Simulation summary

| crystal | space group | case | theory | remark | result |
|---|---|---|---|---|---|
| zirconium boride | P6/mmm, #191 | Fe on the Zr site, rich limits from the elemental reference phases or the onset of spontaneous vacancy formation, neglecting secondary compound phases | optB86b-vdW on r²SCAN geometries | not checked against measurements; may not be converged with the cell's size | solution energy (Zr-rich, Fe from bulk Fe) 4.08 eV; solution energy (B-rich, Fe from bulk Fe) 0.92 eV |
| platinum dialuminide | Fm-3m, #225 | Mg on the Al site, rich limits from the elemental reference phases or the onset of spontaneous vacancy formation, neglecting secondary compound phases | PBEsol on r²SCAN geometries | not checked against measurements | solution energy (Pt-rich, Mg from bulk Mg) -0.76 eV; solution energy (Al-rich, Mg from bulk Mg) 0.54 eV |
| [Fe(C5H8NO4)(OH)(H2O)3]⁺(aq) | - | octahedral, sextet, ligand bound by 1 amine N and 1 carboxyl O, protonated at carboxyl O; ligand, in any protonation state: L-glutamate | ωB97M-V/SMD//B3LYP-D4 with no outer waters | - | Wiberg bond order from Fe to the ligand's carboxyl O 0.27; Wiberg bond order from Fe to the ligand's amine N 0.27; Wiberg bond order from Fe to hydroxide 0.62; lowest Wiberg bond order from Fe to water 0.18; highest Wiberg bond order from Fe to water 0.23 |
| polar orthorhombic (Pca21) Hf0.5Zr0.5O2 with Mg on 6.25% of the cation sites and Ta on 12.5% of the cation sites | - | σ = 0, Hf13Zr13Ta4Mg2O64 SQS (one configuration), homogeneous P reversal through P4_2/nmc | DFT (PBEsol) | not checked against measurements; the tetragonal structure is distorted | switching barrier 53.9 meV per formula unit; energy of the reversed state relative to the start, with the dopants left in place -7.6 meV per formula unit; spontaneous polarization (half the charge switched along c) 53.0 μC/cm² |
| wurtzite aluminium nitride | - | pair made of Li on the Al site and Ti on the Al site, charge 0, spin 1/2, about Cs symmetry, nucleus: Ti with 4 N at 1.84 to 1.93 Å, part of the defect, 4.97 Å from the atom with the most spin | PBEsol on HSE06 geometries | - | net spin on the atom (in its Voronoi cell) 0.002 electrons |
| gaseous Ir((CH3)3CNH)Cl2 | - | - | ωB97M-V//ωB97X-D3(BJ) | - | ground-state spin multiplicity 1 |
| pristine ruthenium (0001) surface | - | one impact of a neutral 50 eV Ar atom, normal incidence, impact parameter 0.77 Å to a topmost Ru and 1.30 Å to a second Ru 2.0 Å below the top, T = 0 K | PBEsol on r²SCAN geometries | not checked against measurements; one trajectory, not a mean | lasting energy change (of the relaxed slab and whatever left it, at rest, over the untouched slab and the free projectile) 4.18 eV |
| cassiterite (stannic oxide) | - | Ag on the Sn site, total spin moment of 0 μB in the +1 charge state and 1 μB in the 0 charge state | DD-r²SCAN | a lower electronic state was found; such values missed their lab check | vertical emission energy if radiative (electron capture at charge +1) 1.80 eV; vertical photoionization energy (electron release from charge 0) 3.62 eV; vertical emission energy if radiative (hole capture at charge 0) 0.37 eV; vertical photoionization energy (hole release from charge +1) 2.19 eV |
| polar orthorhombic (Pca21) ZrO2 with Sn on 6.25% of the cation sites | - | clamped to the polar phase's (111) plane at +2% biaxial strain, in its own lowest orientation, one quasi-random Zr30Sn2O64 cell | r²SCAN+rVV10 | - | effective coordination number of Sn 5.9; mean bond length of Sn 2.090 Å; effective coordination number of Zr 6.5; mean bond length of Zr 2.149 Å; effective coordination number of O 3.3; mean bond length of O 2.146 Å |
| pristine tungsten (110) substrate | - | C atom (in C3NiO3; bonded to O and Ni) of the adsorbed product of the step Ni(CO)4 → Ni(CO)3* + CO*, coverage 0.88 × 10¹⁴ cm⁻² | PBEsol ΔSCF on r²SCAN+rVV10 geometries | not checked against measurements; the product may have lower forms | core-level C 1s binding-energy shift (relative to C bonded to O and Ni in gaseous Ni(CO)4, after adding the adsorbate-free surface's work function) -3.09 eV |
| nickel monosilicide | Pnma, #62 | N at a vacancy of Ni near Ni on Si's site | DFT (PBEsol) | not checked against measurements | formation energy relative to that of off-center N on Si's site -0.20 eV |
| cubic yttrium(III) oxide | Ia-3, #206 | pair made of Ge on the Y site and Hf on the Y site, charge -1, spin 1/2, on the Y site with 6 O at a mean 2.28 Å and the Y site with 6 O at a mean 2.28 Å, about C1 symmetry, nucleus: O with 1 Ge at 1.95 Å and 3 Y at 2.26 to 2.37 Å, 1.95 Å from the atom with the most spin | r²SCAN on HSE06 geometries | - | quadrupole coupling eQVzz/h of ¹⁷O -2.78 MHz; net spin on the atom (in its Voronoi cell) 0.055 electrons |
| BH2OC(CH3)(CHC(CH3)(O)) on Rh(100) | - | - | r²SCAN+rVV10//rev-vdW-DF2 | the same calculation in rev-vdW-DF2 missed its lab check; a lower, chelated state may have been missed; some starts fell apart, so it may be short-lived | adsorption energy (negative if bound) -2.76 eV; formation energy (against BH3(g), H2O(g), CH4(g) and H2(g)) 1.49 eV |
| α-cristobalite SiO2(101) slab bearing 4.9 single silanols (≡Si-OH) per square nanometer of surface | - | band of the O-H stretch of OH bonded to Al (2 modes per cell) at the reacting site before the step Al-O-H* + Hf(NMe2)4 → Al-O-Hf(NMe2)3* + HNMe2 (earlier: AlMe3 monomer binds at O-H and loses Me as CH4, then H2O replaces the grafted group's Me with OH, releasing CH4 (twice)), lateral cell size 1.6 nm² | rev-vdW-DF2 | such values missed their lab check in r2SCAN+rVV10 | harmonic wavenumber (intensity-weighted mean) 3761 cm-1 |
| SiH2(NEt2)2 adsorbed on bare Cu2O(111) | - | adsorbed without dissociation, 0.81/nm² | r²SCAN+rVV10 | at best metastable, as a reacted form is lower in r2SCAN+rVV10 | net Bader charge on the adsorbate 0.24 e; vacuum level shift on adsorption -0.76 eV |
| clean amorphous Al2O3 | - | Si atom (in C3H9Si; bonded to 3 C, and to O of the surface) of reacted SiMe3Cl (split into C3H9Si (on O) and Cl (on Al)), coverage 0.90 × 10¹⁴ cm⁻² | r²SCAN ΔSCF on r²SCAN+rVV10 geometries | not checked against measurements; one small patch, and a learned potential made the glass; other products may be lower | core-level Si 2p3/2 binding-energy shift (relative to Si bonded to 3 C and Cl in gaseous SiMe3Cl) -0.26 eV; initial-state part of the Si 2p3/2 shift (relative to Si bonded to 3 C and Cl in gaseous SiMe3Cl) 0.40 eV; final-state (screening) part of the Si 2p3/2 shift (relative to Si bonded to 3 C and Cl in gaseous SiMe3Cl) -0.66 eV |
| dissociation of adsorbed IrF5 into adsorbed IrF4 and F on Ir(100) | - | - | harmonic transition-state theory on optB88-vdW//rev-vdW-DF2 | the same calculation in rev-vdW-DF2 missed its lab check on barriers | log10 of the forward rate constant in s⁻¹ (200 °C) 9.5; log10 of the forward rate constant in s⁻¹ (300 °C) 10.1; log10 of the forward rate constant in s⁻¹ (400 °C) 10.6; log10 of the backward rate constant in s⁻¹ (300 °C, per site at unit coverages) 5.3 |
| fluorinated (-111) surface of monoclinic ZrO2 with 18.0 F atoms per nm² | - | reaction Zr(HCOO)2* + F* + HCOOH(g) → Zr(HCOO)3* + HF(g) at a top Zr atom (originally bonded to 6 F; already out on the surface, 6.4 Å from its lattice site), on a reconstructed surface, cell area 1.33 nm² | HSE06-D3(BJ)//r²SCAN+rVV10 | not checked against measurements; includes a rearrangement of the surface; the surface has many rebuilt forms, and lower ones may exist; the surface is metastable, as it has a lower form | reaction energy of the ligand's uptake 0.04 eV |
| atomic Cl adsorbed on Al-terminated Al3Ti(110) precovered with 8.6 C per nm² | - | 1.4 nm² cell | RPBE//rev-vdW-DF2 | the same calculation in rev-vdW-DF2 missed its lab check on clean surfaces; the surface itself rearranges; the layer rearranges into a lower form than its reference; may include a further rebuilding of the surface | adsorption energy (negative if bound) -4.17 eV; change in adsorption energy from the clean surface (positive if weaker) -0.84 eV |
| near-interface carbon interstitial in SiO2/4H-SiC(1-100) | - | 1.0 Å into the amorphous SiO2 from interface 2, bonded to 1 C + 3 Si at charge +2, bonded to 1 C + 2 Si at charge -2, Fermi level at the VBM of 4H-SiC, against graphite | HISS | one site in one model; not converged with the cell's size; its depth differs with its charge; not checked against measurements | formation energy (charge -2) 9.87 eV |
| zinc-blende indium(III) phosphide | F-43m, #216 | pair made of Be on the In site and O on the P site, charge +2, Cs symmetry, local vibrational mode: the highest of 8 found about its light atoms, shared by the defect's Be and O | HSE06 at r²SCAN's lattice | - | harmonic wavenumber (64-site cell, one k-point) 1080 cm-1 |
| Pca2_1 HfO2:(La,Y) with 3.12% La and 3.12% Y on the cation sublattice and 1.56% charge-compensating V_O on the O sublattice | - | unstressed, disorder represented by a single Hf30LaYO63 quasirandom cell | DFT (LDA) | not checked against measurements | lattice constant a 5.200 Å; lattice constant b 4.993 Å; lattice constant c 5.030 Å |
| SiH3CH3* → SiH2CH3* + H* over Si-terminated tetragonal WSi2(112) in the presence of 4.8 CH3 per nm² | - | simulation cell of 1.24 nm² in the surface plane | harmonic transition-state theory on RPBE//rev-vdW-DF2 | the surface itself rearranges; the layer rearranges into a higher form than its reference, and a lower one may exist; the barrier may be too low, as DFT didn't follow the whole path; DFT didn't follow the whole path; the reactant is unbound in this method, so this means little | log10 of the forward rate constant in s⁻¹ (200 °C) -6.8; log10 of the forward rate constant in s⁻¹ (300 °C) -3.6; log10 of the forward rate constant in s⁻¹ (400 °C) -1.4 |
| the gas-phase ligand exchange WHCl4 + SiH4 → WH2Cl3 + SiH3Cl | - | - | PW6B95-D3(BJ)//ωB97X-D3(BJ) | not checked against measurements; a structure keeps a stray imaginary mode; strong spin-orbit coupling is left out | reaction enthalpy at 298 K -3.9 kJ/mol |
| gallium(III) antimonide | F-43m, #216 | compressed along the [111] axis, cell otherwise free to relax | DFT (r2SCAN) | - | strain energy (at 0.8% compressive strain) 0.6 meV/atom; strain energy (at 2% compressive strain) 3.7 meV/atom; strain energy (at 4% compressive strain) 15.2 meV/atom; strain energy (at 6% compressive strain) 34.6 meV/atom; strain energy (at 8% compressive strain) 61.8 meV/atom; strain energy (at 10% compressive strain) 96.3 meV/atom |
| free pair of neutral lutetium and rhenium atoms | - | lowest electronic state found, relative to the separated-atom limit | scalar-relativistic ωB97M-V | not checked against measurements; lacks spin-orbit coupling, which matters here | interaction energy (1.8 Å apart) 3.802 eV; interaction energy (2 Å apart) 0.535 eV; interaction energy (2.2 Å apart) -0.766 eV |
| cubic diamond (carbon) | - | pair made of a substitutional N impurity and a substitutional O impurity, Cs-symmetric defect, net charge 0 | PBEsol at r²SCAN's lattice | - | mean distance from O to 2 C neighbours (for the defect's O) 1.407 Å; mean distance from N to 3 C neighbours (for the defect's N) 1.448 Å |
| reaction CHCHCCC* → CHCHC* + C2* on Al/Cu-terminated η2-CuAl(001) (axes b < c < a) | - | - | r²SCAN+rVV10//rev-vdW-DF2 | the same calculation in rev-vdW-DF2 missed its lab check; the surface itself rearranges | activation barrier from the adsorbed reactant 1.56 eV |
| CoSi | P213 | P trapped at a vacancy of Co, P next to 6 Co and 4 Si, one Si atom moved from its own site to a site of Co, including the vacancy's formation, P taken from P2 gas, removed Co referred to the pure element | DFT (r2SCAN) | not checked against measurements | solution energy (without zero-point energy) 2.83 eV; solution energy (with zero-point energy) 2.87 eV |
| bixbyite indium sesquioxide | - | pair made of Zr on the In site and an In vacancy, charge -1, spin 1/2, on the In site with 6 O at a mean 2.18 Å and the In site with 6 O at a mean 2.19 Å, about C1 symmetry, nucleus: In with 6 O at 2.06 to 2.30 Å, 2.3 Å from the atom with the most spin | hybrid DFT (HSE06) | this charge is never the stable one; the isotropic part lacks core polarization | principal ¹¹⁵In hyperfine value (smallest in size) -139 MHz; principal ¹¹⁵In hyperfine value (middle in size) -141 MHz; principal ¹¹⁵In hyperfine value (largest in size) -146 MHz |
| argutite (germanium oxide) | - | migration of the S_O–V_O pair, path: the lowest for long-range travel, charge 0 | DFT (PBEsol) | not checked against measurements | migration barrier 2.71 eV |
| tetragonal SrTiO3 | I4/mcm | Ru on Ti's site, charge -1, spin 1/2, about C4h symmetry, nucleus: Ti with 6 O at 1.90 to 1.99 Å, 3.88 Å from the atom with the most spin, mean of 4 alike | DD-PBE0 on HSE06 geometries | not checked against measurements; some of the distortion may be the host's own; the sign means little, as η is near 1 | quadrupole coupling eQVzz/h of ⁴⁷Ti 5.10 MHz |